Q: What does HSE06 on r2SCAN geometries give for an O atom (bonded to 2 Ga and 1 Zn at 1.85 to 1.94 Å) in amorphous Ga-Zn oxide (Ga:Zn = 2:1) (defect-free, quenched sample 3) (remark: such values missed their lab check; a learned potential made the glass)?
A: The ¹⁷O quadrupolar coupling constant C_Q is 5.80 MHz.

Task: estimate the r2SCAN-D4//ωB97X-D3(BJ) result for the gas-phase dissociative ionization e⁻ + MnCp(CO)(N2) → MnCp(CO)⁺ + N2 + 2 e⁻ (remark: not checked against measurements; a ground state's spin is unsure).
Answer: 0 K thermochemical threshold energy 7.22 eV

Q: What does r2SCAN molecular dynamics give for the hafnium recoil atom in hafnia (HfO2) (monoclinic baddeleyite, a < b < c, β = 99°, bonded to 7 O, 192-atom supercell at 0 K, recoil along [-0.66 0.46 -1], 10° from pointing at a bonded neighbour, impact parameter 0.4 Å to the O atom 2.2 Å ahead) (remark: this method missed its lab check in oxides; from the kinematics of one head-on collision with a free atom)?
A: The minimum incident H ion energy to transfer the threshold displacement energy (any surviving defect) is 2640 eV, the minimum incident He ion energy to transfer the threshold displacement energy (any surviving defect) is 688 eV, the minimum incident B ion energy to transfer the threshold displacement energy (any surviving defect) is 274 eV, the minimum incident F ion energy to transfer the threshold displacement energy (any surviving defect) is 170 eV, the minimum incident Ar ion energy to transfer the threshold displacement energy (any surviving defect) is 98.7 eV and the minimum incident As ion energy to transfer the threshold displacement energy (any surviving defect) is 70.8 eV.

Q: What does binary-encounter-Bethe (BEB) theory on G0W0 levels//ωB97X-D3(BJ) give for gaseous ClO (name: chlorine monoxide) (remark: not checked against measurements)?
A: The E(σ_max) for electron-impact ionization is 85 eV.

Task: estimate the PBEsol ΔSCF on r2SCAN+rVV10 geometries result for a surface Y atom (bonded to 5 O, and to F of the adsorbate; 1.5 Å below the adsorbate-free surface's top heavy atom) beside reacted hexafluoroacetylacetone (enol) (split into C5HF6O2 (on Y) and H (on O)) on fluorinated (111) surface of cubic bixbyite Y2O3 with 3.1 bridging F atoms per nm² (at a coverage of 0.52/nm²) (remark: its lab check passed, but had no case like this; other products may be lower; less sure for a transition metal in a compound).
Answer: XPS chemical shift of Y 3d5/2 from the substrate component 0.40 eV

Q: What does LAK on r2SCAN geometries give for a Zn atom (bonded to 4 O; 3.03 Å from the defect) at interstitial H (charge -1; as H on metal; nearest metals Zn at 1.7 Å, In at 1.8 Å, Zn at 2.7 Å, Zn at 2.8 Å and Zn at 3.0 Å) in amorphous InGaZnO_x (In/Ga/Zn molar ratio 2/1/3) (remark: such values missed their lab check; a learned potential made the glass; usually not the lowest form at this charge; includes a lasting rearrangement of the glass; the sign means little, as η is near 1)?
A: The QCC C_Q for Zn-67 is 17.2 MHz.

Task: estimate the r2SCAN+rVV10 result for a C atom (bonded to 3 H and Si; one of 2 alike) of intact adsorbed SiMe2(NMe2)2 on clean hexagonal La2O3(0001) (at a coverage of 0.83/nm²).
Answer: interatomic distance between bonded C and H atoms 1.09 angstrom, interatomic distance between bonded C and Si atoms 1.90 angstrom and vertical distance above the highest heavy atom of the adsorbate-free surface 3.8 angstrom

Q: What does G0W0@ωB97X-D3(BJ)//ωB97X-D3(BJ) give for gaseous Sb(SiH3)2 (name: bis(silyl)antimony) (remark: not checked against measurements)?
A: The ionization energy of occupied level 1, counted from the highest, degenerate levels grouped is 8.4 eV, the ionization energy of occupied level 2, counted from the highest, degenerate levels grouped is 9.2 eV, the ionization energy of occupied level 3, counted from the highest, degenerate levels grouped is 9.5 eV, the ionization energy of occupied level 4, counted from the highest, degenerate levels grouped is 9.9 eV, the ionization energy of occupied level 5, counted from the highest, degenerate levels grouped is 10.1 eV and the ionization energy of occupied level 6, counted from the highest, degenerate levels grouped is 12.5 eV.

Q: What does r2SCAN+rVV10 give for the reaction O-Ti(OMe)3* + H2O → O-Ti(OH)(OMe)2* + MeOH (co-reactant's ligand exchange; following O-H* + Ti(OMe)4 → O-Ti(OMe)3* + MeOH; the grafted Ti is bonded to one O and one OH of the surface) on (101) surface of α-cristobalite SiO2 with 4.9 Q³ silanols per nm² (slab area 1.63 nm² per cell)?
A: The vacuum-aligned highest occupied eigenvalue of the slab in the final state without any gas-phase product is -7.28 eV, the post-reaction slab LUMO (vs. vacuum, any volatile product removed) is -2.22 eV and the change in slab dipole per cell along the outward normal from before to after the step, once any volatile product has left is 0.04 e Å.

Task: estimate the r2SCAN ΔSCF on r2SCAN+rVV10 geometries result for a C atom (bonded to 3 H and N; one of 2 alike) of intact adsorbed SiMe3(NMe2) on bare (101) surface of anatase TiO2 (at a coverage of 0.86/nm²) (remark: not checked against measurements).
Answer: ΔBE(C 1s) vs. C bonded to 3 H and 1 N in Me3SiNMe2(g) -0.59 eV, C 1s core-level shift in the initial-state approximation, referenced to C bonded to 3 H and N in gaseous Me3SiNMe2 0.78 eV and final-state contribution to the C 1s core-level shift relative to C bonded to 3 H and N in gas-phase SiMe3(NMe2) -1.37 eV

Q: What does PBEsol on HSE06 geometries give for the complex formed by Zn substituting for In and F substituting for O (ZnIn–FO) in bixbyite indium(III) oxide (charge +1, spin 1/2, on the In site with 6 O at a mean 2.19 Å, about C1 symmetry, nucleus: Zn with 5 O at 2.04 to 2.12 Å, part of the defect, 2.06 Å from the atom with the most spin) (remark: the isotropic part lacks core polarization)?
A: The a_iso(⁶⁷Zn) is -36.7 MHz and the axial component (A∥ − A_iso)/2 of the ⁶⁷Zn hyperfine tensor is -8.32 MHz.

Task: estimate the ωB97M-V//ωB97X-D3(BJ) result for the homogeneous gas-phase protolytic reaction between Sn(CH3O)Cl3 and CH3OH producing Sn(CH3O)2Cl2 and HCl.
Answer: enthalpy change of the reaction at 298 K 53.5 kJ mol⁻¹, ΔrG(100 °C, 1 bar) 62.5 kJ mol⁻¹, ΔrG(200 °C, 1 bar) 65.2 kJ mol⁻¹, ΔrG(300 °C, 1 bar) 67.9 kJ mol⁻¹ and ΔrG(400 °C, 1 bar) 70.5 kJ mol⁻¹